[SevenNet-l3i5 (machine-learned potential)] Rb in Im3̄m, Cs substitutional, on 1 of 32 sublattice sites: substitution energy = 0.00 eV